Q: What does PBEsol + non-self-consistent spin-orbit coupling on rescaled r2SCAN geometries give for an isolated 1.78 nm thick (101) slab of tetragonal WSi2 in No. 139 (18 atomic planes, Si termination top and bottom, bulk-truncated d12(Si–W) = 0.99 Å, 300 K, I ∥ [010]) (remark: not checked against measurements)?
A: The ballistic conductance per unit width for a Fermi level shift of -0.2 eV is 11.4 G₀/nm, the ballistic conductance per unit width for a Fermi level shift of -0.1 eV is 10.4 G₀/nm, the ballistic conductance per unit width for a Fermi level shift of +0.1 eV is 6.54 G₀/nm and the ballistic conductance per unit width for a Fermi level shift of +0.2 eV is 5.59 G₀/nm.

Q: What does r2SCAN+rVV10 give for amorphous HfO2 after Cl-for-OH substitution at 5.0 nm⁻², from an initial OH coverage of 6.7 nm⁻² (surface area of 1.20 nm² per cell) (remark: a rebuilt layer, which a real surface needn't reach; from a provisional projection; one patch of a glass that a learned potential made)?
A: The average Hf-O back-bond ICOHP before surface modification (bonds that stay intact, surface Hf that receives 1 added Cl) is -4.46 eV and the ⟨ICOHP⟩ of intact Hf–O backbonds, after modification, surface Hf with 1 added Cl is -4.51 eV.

Task: estimate the HSE06 (relaxed in HSE06) result for a substitutional fluorine impurity (F_O) in amorphous InGaZnO4 (in place of an O atom that had three In neighbors at 2.05, 2.06 and 2.12 Å, Fermi level at the bottom of the conduction band, with 1/2 F2 and 1/2 O2 as references) (remark: a learned potential made the glass; not checked against measurements; one site in one model).
Answer: defect formation energy E^f[X^q] for q = +1 -0.71 eV

Q: What does HSE06 (relaxed in HSE06) give for a substitutional nitrogen impurity (N_O) in amorphous In-Ga-Zn-O of composition In:Ga:Zn = 1:1:2 (fourfold O site in the pristine host, with Ga at 1.88 Å and Zn at 2.02, 2.07 and 2.08 Å) (remark: a learned potential made the glass; not checked against measurements, and a related check on crystals missed; one site in one model; may include the glass's own relaxation; includes a lasting rearrangement of the glass)?
A: The effective electron–electron correlation energy U is 0.01 eV.

Task: estimate the PBE0-D3(BJ) on r2SCAN+rVV10 geometries result for one He atom in a-SiO2 (1 OH per 6 Si, Si36O75H6 supercell) (remark: not checked against measurements; the glass is a bond-switching model).
Answer: median of ETS − E_gas for permeation over 5 cells (TS: highest point of the easiest path through the glass, gas: free-gas reference state) 0.22 eV and diffusion energy barrier ΔE_diff (top of the easiest pathway through the glass, with the lowest-energy site as zero), median value for 5 cells 0.28 eV

Task: estimate the optB88-vdW//r2SCAN+rVV10 result for the reaction Hf(NMe2)4 → Hf(NMe2)3* + NMe2* (Hf(NMe2)4 = tetrakis(dimethylamido)hafnium) at a full inhibitor layer of 3-hexyne (bound by hexyne → C6H9* + ½ H2; 3.2 per nm²), less one molecule per cell, on pristine Ru(0001) (A = 1.57 nm² per cell) (remark: not checked against measurements; from a constrained structure, not a true saddle).
Answer: apparent activation energy relative to the separated reactants 1.42 eV, activation energy from the adsorbed state 2.26 eV and ΔETS = ETS(with inhibitor) − ETS(without inhibitor), best site on each surface 3.98 eV

Q: What does optB86b-vdW on r2SCAN geometries give for Ru incorporated on the Al sublattice in tetragonal TiAl3 in No. 139 (lowest-energy inequivalent site) (remark: not checked against measurements)?
A: The defect formation energy of dissolved Ru, chemical potentials fixed by bulk Ru and bulk Al is 0.42 eV.

Q: What does HSE06-D3(BJ)//r2SCAN+rVV10 give for the reaction H* + H* → H2(g) (recombinative desorption) at the two atoms of the upper terrace's last dimer (Ge-H and Ge-H) on stepped Si(001)-2x1:H surface, SB steps, rebonded edge structure (A = 4.73 nm² per surface cell) (remark: r2SCAN+rVV10 missed its lab check on barriers)?
A: The Ea is 2.12 eV and the reverse barrier from the adsorbed products is 0.72 eV.

Q: What does HSE06-D3(BJ)//r2SCAN+rVV10 give for the reaction Ga* + F* + Hhfac(g) → Ga(hfac)* + HF(g) at a top Ga atom (originally bonded to 3 N and 3 F) on GaN(0001), with three F for every four top Ga atoms (1.40 nm² cell) (remark: not checked against measurements; the polar slab has an unscreened field)?
A: The reaction energy of the ligand's uptake is -1.31 eV.

Q: What does HSE give for a Si atom (bonded to 1 O at 1.62 Å and 3 N at 1.69 to 1.71 Å; 1.0 Å into the amorphous Si4O5N2 from the interface) in a stack of Si4O5N2 on Si(001) (remark: one small model of the interface)?
A: The ground-state intrinsic atomic orbital (IAO) charge on the silicon atom is 1.58 e.

Q: What does CCSD(T)//ωB97X-D3(BJ) give for the gas-phase dissociative electron attachment e⁻ + MgH(vinyl) → MgH⁻ + C2H3 (remark: not checked against measurements)?
A: The minimum energy thermochemically required for the reaction at 0 K is 2.23 eV.

Q: What does BEEF-vdW on rescaled rev-vdW-DF2 geometries give for Zn in place of one Mo atom 4.6 Å below the Mo(100) surface (remark: the same calculation in rev-vdW-DF2 missed its lab check on pure metals)?
A: The reaction energy ΔE for host + Zn(s) → Zn-substituted host + Mo(s) is 0.88 eV.

Q: What does r²SCAN give for wurtzite Al0.67Sc0.33N with Zn on 8.33% of the cation sites and Ti on 8.33% of the cation sites (stress-free, one quasi-random Al24Sc16Ti4Zn4N48 cell, single domain) (remark: not checked against measurements)?
A: The e31 is -0.66 C m⁻², the e15 is -0.19 C m⁻² and the substrate-clamped piezoelectric coefficient (e31,f) is -2.84 C m⁻².

Q: What does rev-vdW-DF2 give for atomic Ni adsorbed on Si-terminated NiSi2(111)?
A: The minimum adsorbate–surface Ni–Si distance is 2.20 Å and the minimum Ni(ads)-Ni(surf) bond distance is 2.57 Å.

Task: estimate the r2SCAN+rVV10//rev-vdW-DF2 result for the reaction TaH* → Ta* + H* on N-terminated ε-TaN(10-11) (remark: this method puts whole depositions too far uphill).
Answer: energy of reaction with all species adsorbed separately 0.21 eV

Task: estimate the B2GP-PLYP-D3(BJ)//ωB97X-D3(BJ) result for the polar dissociation of an isolated LuOF molecule to LuO⁺ and F⁻ by electron impact (remark: not checked against measurements).
Answer: minimum energy thermochemically required for the reaction at 0 K 9.10 eV

Task: estimate the a collision-limit estimate on CCSD(T)//PBE0-D3(BJ) with Lindemann falloff result for the gas-phase reaction WF4 → WF3 + F (remark: not checked against measurements; the products need a change of spin).
Answer: log10(k_max / s⁻¹) at 300 °C in 100 Pa N2, with k_max an upper bound on the rate constant -30.7

Q: What does PBEsol on r2SCAN geometries give for Ru-site Ir in amorphous Ru37Ta37N26 (unweighted average over sites) (remark: not checked against measurements; a learned potential made the glass; only 2 sites gave a value; sites were chosen for an easy hop of the host's atom)?
A: The hopping barrier to a neighbouring vacant Ru site is 1.55 eV.

Task: estimate the harmonic transition-state theory on RPBE//rev-vdW-DF2 result for the elementary step Si3H8* → SiH3SiHSiH3* + H* on the Ni-terminated (100) surface of δ-Ni2Si (axes b < a < c) (remark: a bond is so stretched that an adsorbate may be little more than its pieces; the barrier may be too low, as DFT didn't follow the whole path; it probably has a faster way to split).
Answer: 300 °C reverse rate constant per site at unit coverages, log10(k/s⁻¹) 5.5

Task: estimate the PBEsol on r2SCAN+rVV10 geometries result for rock-salt MgO with 1 Be for Mg in 16 formula units ((001) film clamped to the lattice of TiN, space group Cm, pseudocubic axes a ≤ b) (remark: this method missed its lab check).
Answer: clamped-ion permittivity ε∞,a 3.21, clamped-ion permittivity along the b axis 3.21 and high-frequency relative permittivity parallel to the c axis 3.17

Q: What does RPBE//rev-vdW-DF2 give for the reaction N2H4* → 2 NH2* on Ir(111) precovered with 1.9 (MeCp) per nm² (in-plane cell area 1.61 nm²) (remark: the clean surface's cell may differ in width)?
A: The ΔETS relative to the clean surface (gas-phase reference for both) is 0.71 eV.

Q: What does ωB97M-V//ωB97X-D3(BJ) give for gaseous WCl5(NHMe2)⁺ (cation of: pentachloro(dimethylamine)tungsten)?
A: The ground-state multiplicity is 1.

Q: What does HISS give for self-trapped holes (a peroxide at charge +2) in amorphous In-Ga-Zn oxide (In:Ga:Zn = 1:3:6) (on atoms within a few Å of an O site at the top of the valence band, originally bonded to Zn at 1.96 Å, Zn at 1.96 Å, Zn at 2.02 Å, Zn at 2.04 Å) (remark: a learned potential made the glass; not checked against measurements, and a related check on crystals missed; one site in one model)?
A: The transition level (0/2+) below Ec is 2.15 eV and the transition level (0/2+) above Ev is 1.27 eV.

Task: estimate the transition-state theory on rev-vdW-DF2//r2SCAN+rVV10 result for the reaction [C4H9S]* + Ti(NMe2)4 → NMe2* + [C4H9S]Ti(NMe2)3 (Ti(NMe2)4 = tetrakis(dimethylamido)titanium) at a full inhibitor layer of butanethiol (bound by BuSH + OH* → C4H9S* + H2O; 2.7 per nm²) on amorphous TiO2 with 4.1 OH per nm² (1.46 nm² cell, gas at 10 Pa) (remark: not checked against measurements; in the adsorbed product the ligand only bridges to the surface; one patch of a glass that a learned potential made; with estimated vibrations).
Answer: Ea,des of the gaseous product at 250 °C (Arrhenius) 1.27 eV and decadic logarithm of the rate constant for release of the gaseous product from the surface in s⁻¹ at 250 °C 11.6